Computed values

Calculations on N vacancy in Ca4SiN4 [P21/c] (site 4e at 0.4 0.53 0.6, in the growth that favours it most) with r2SCAN with HSE06 band edges (remark: further charges may be stable) yield a formation energy with the Fermi level at midgap of 0.26 eV.
Calculations on the (10-11) surface of In6MoO12 [R-3] (ending in InO2 over In, from the bulk band edges) with r²SCAN yield a valence band maximum below the vacuum level of 7.13 eV.
Calculations on orthorhombic U2O2Cl5 [Cmmm] with r2SCAN+U yield a ΔEf of -2.50 eV atom⁻¹. When U2O2Cl5 (phase not stated) is measured, the formation enthalpy is -2197.4 kJ/mol, or -2.5305 eV/atom (single crystal, 298.15 K, solution calorimetry).
With r2SCAN+rVV10 with HSE06 band edges, we obtain for the point defect Nb_W in 2H-tungsten ditelluride (remark: further charges may be stable) a (−/0) acceptor level above the valence band of 0.07 eV and a (−/0) acceptor level below the conduction band of 1.17 eV.